First-principles data

Compound & Space group & Case & Theory & Remark & Result \\
\hline
Hg3ZnSeTe3 & Pmm2 & In substituting for Hg (next to 2 Se and 2 Te), 1 in 12 & r2SCAN-L & - & calculated gap between the highest occupied and lowest unoccupied levels 0.000 eV \\
In5GaAsSb5 & P3m1 & Se substituting for As, 1 in 4 & HSE06 hybrid DFT & - & calculated gap between the highest occupied and lowest unoccupied levels 0.000 eV \\
HfIn₂MnO₆ & R3 & neutral v(In) (site 2 of 2), 40-atom supercell & HSE06 hybrid DFT & - & calculated gap between the highest occupied and lowest unoccupied levels 1.947 eV; net magnetic moment of the simulation cell (spin only) 17 μ_B; maximum spin magnetic moment on a single atom 4.590 μ_B \\
AgLa₃SiSe₇ & P6₃ & Sb(Se) (site 1 of 3), on 1 of 28 sublattice sites & CAM-B3LYP & - & calculated gap between the highest occupied and lowest unoccupied levels 3.455 eV; net magnetic moment of the simulation cell (spin only) 1 μ_B; maximum spin magnetic moment on a single atom 0.470 μ_B \\
NiBa₃O₄ & R3̄c & - & AM05 & - & calculated gap between the highest occupied and lowest unoccupied levels 0.414 eV \\
In2Ga2Al3As7 & Cm & Cd substituting for Al (site 3 of 3), 1 in 9 & HSE06 hybrid DFT & - & calculated gap between the highest occupied and lowest unoccupied levels 0.000 eV \\
H₂VO₃ & C2/c & - & r2SCANh & - & calculated gap between the highest occupied and lowest unoccupied levels 2.338 eV; maximum spin magnetic moment on a single atom 0.816 μ_B \\
monoclinic InVO4 & C2/m & Nb substituting for In (site 2 of 2), 1 in 4 & DSH & - & calculated gap between the highest occupied and lowest unoccupied levels 3.728 eV; net magnetic moment of the simulation cell (spin only) 2 μ_B; maximum spin magnetic moment on a single atom 0.972 μ_B \\
Al₄In₂P₃Sb₃ & P3m1 & Si(In) (next to 3 P and 1 Sb), on 1 of 8 sublattice sites & HSE06 hybrid DFT & - & calculated gap between the highest occupied and lowest unoccupied levels 0.000 eV \\
Ti₃Cu₂O₈ & C2/m & neutral v(Ti) (site 1 of 2), 26-atom supercell & M08-SO & not the ground state & calculated gap between the highest occupied and lowest unoccupied levels 4.099 eV; net magnetic moment of the simulation cell (spin only) 0.000 μ_B; maximum spin magnetic moment on a single atom 0.030 μ_B \\
Ga₃In₄N₇ & Cm & Hg(In) (site 3 of 4), on 1 of 12 sublattice sites & DFT (PBEsol) & - & calculated gap between the highest occupied and lowest unoccupied levels 0.000 eV \\
sodium hexafluorobismuthate & R3̄ & Ba(Na), on 1 of 4 sublattice sites & DSH & doubtful: the k-mesh, or the interpolation on it, may be too coarse & calculated gap between the highest occupied and lowest unoccupied levels 0.423 eV \\
CaMgP & I4/mmm & Pb substituting for Mg, 1 in 10 & DFT-LDA & - & calculated gap between the highest occupied and lowest unoccupied levels 0.000 eV \\
delafossite CuScO₂ & R3̄m & Ti(Sc), on 1 of 13 sublattice sites & HSE06 hybrid DFT & - & calculated gap between the highest occupied and lowest unoccupied levels 2.326 eV; net magnetic moment of the simulation cell (spin only) 1 μ_B; maximum spin magnetic moment on a single atom 0.775 μ_B \\
4H-germanium & - & - & BEEF-vdW & - & calculated gap between the highest occupied and lowest unoccupied levels 0.000 eV \\
Al₃Ga₅As₇Sb & Pm & neutral v(As) (site 4 of 7), 32-atom supercell & r2SCAN meta-GGA & - & calculated gap between the highest occupied and lowest unoccupied levels 0.000 eV \\
CrMnCsF₆ & P312 & neutral Mnᵢ, 27-atom supercell & vdW-DF-C09 & - & calculated gap between the highest occupied and lowest unoccupied levels 0.322 eV \\
In2AlP2As & P3m1 & Ru substituting for In (site 1 of 4), 1 in 16 & HISS & - & calculated gap between the highest occupied and lowest unoccupied levels 0.000 eV \\
Ca₄Te₃Se & Pm3̄m & neutral v(Te), 32-atom supercell & evGW@r2SCAN & - & calculated gap between the highest occupied and lowest unoccupied levels 1.890 eV \\
brownmillerite-type dicalcium aluminate & - & Ta(Ca), on 1 of 8 sublattice sites & DD-RSH-CAM & - & calculated gap between the highest occupied and lowest unoccupied levels 3.606 eV; net magnetic moment of the simulation cell (spin only) 1 μ_B; maximum spin magnetic moment on a single atom 0.746 μ_B \\
SnTl₂SrCl₆ & R3 & neutral Sr(Tl) (site 2 of 2), 30-atom supercell & DD-RSH-CAM & - & calculated gap between the highest occupied and lowest unoccupied levels 2.760 eV; net magnetic moment of the simulation cell (spin only) 1 μ_B; maximum spin magnetic moment on a single atom 0.298 μ_B \\
Nb2O5 & C2/m & Co substituting for Nb, 12.5% Co & SCAN0 & - & calculated gap between the highest occupied and lowest unoccupied levels 2.655 eV; net magnetic moment of the simulation cell (spin only) 4 μ_B; maximum spin magnetic moment on a single atom 2.656 μ_B \\
Cs₃SbTe₃ & R3m & Ge(Sb), on 1 of 4 sublattice sites & DFT-LDA & - & calculated gap between the highest occupied and lowest unoccupied levels 0.246 eV \\
zircon-type lutetium orthovanadate & I4₁/amd & Au(V), on 1 of 8 sublattice sites & mBEEF & - & calculated gap between the highest occupied and lowest unoccupied levels 1.456 eV \\
Cs₂Ge₃Te₅ & C2/m & Sr(Cs), on 1 of 6 sublattice sites & MS1 & - & calculated gap between the highest occupied and lowest unoccupied levels 0.000 eV \\
CoCs₃Cl₅ & I4/mcm & neutral Clᵢ, 36-atom supercell & HSE06 hybrid DFT & - & calculated gap between the highest occupied and lowest unoccupied levels 1.460 eV; net magnetic moment of the simulation cell (spin only) 13 μ_B; maximum spin magnetic moment on a single atom 3.028 μ_B \\
AlIn₆As₂Sb₅ & Cm & - & r2SCAN+D3(BJ) & - & calculated gap between the highest occupied and lowest unoccupied levels 0.000 eV \\
Sr₄GeSeI₂ & P2/m & - & TM & - & calculated gap between the highest occupied and lowest unoccupied levels 0.144 eV \\
InGa5As3Sb3 & Cm & Hg substituting for Ga (site 4 of 5), 10% Hg & DFT-LDA & - & calculated gap between the highest occupied and lowest unoccupied levels 0.000 eV \\
LaSrNaF₆ & P3 & O(F) (next to 8 F, 1 La, 1 Na and 2 Sr), 8.33% O doping & evGW0@r2SCAN & - & calculated gap between the highest occupied and lowest unoccupied levels 5.922 eV \\
rhombohedral AlBiO₃ & - & vanadium-for-bismuth substitution, on 1 of 8 sublattice sites & r2SCAN meta-GGA & doubtful: the run may have ended in a false, metastable or unconverged electronic or spin state & calculated gap between the highest occupied and lowest unoccupied levels 0.000 eV \\
ReO2F3 & P21/c & W substituting for Re, 1 in 8 & HSE06 hybrid DFT & - & calculated gap between the highest occupied and lowest unoccupied levels 3.261 eV; net magnetic moment of the simulation cell (spin only) 1 μ_B; maximum spin magnetic moment on a single atom 0.716 μ_B \\